Computed values

DFT-HSE06 run on silver indium gallium oxide Ag2InGaO4 in P312 finished: calculated band gap Eg = 1.8 eV
DFT (LDA) run on Cs4Pb4I3Cl9 in Pm, +3% biaxial strain parallel to (100) finished: calculated band gap Eg = 2.4 eV
DFT-PBEsol run on VCo4Ga3 in Cmmm, Cmmm order with 42% unlike pairs finished: calculated band gap Eg = 0.0 eV
DD-r2SCANH run on Rb2O in Pnma finished: calculated band gap Eg = 4.5 eV
DFT-HSE06 run on SrCd6ZnAg3 in Amm2, at 2 GPa finished: calculated band gap Eg = 0.0 eV
DFT-HSE06 run on Au2Ag6Bi in Immm, +2.25% shear strain between [100] and [001] finished: calculated band gap Eg = 0.0 eV
DFT-r2SCAN run on Y3GaSe4S2 in P1, +3.6% biaxial strain parallel to (001) finished: calculated band gap Eg = 1.9 eV
DFT-PBEsol run on γ-ZrH in P42/mmc, +0.8% biaxial strain parallel to (001) finished: calculated band gap Eg = 0.0 eV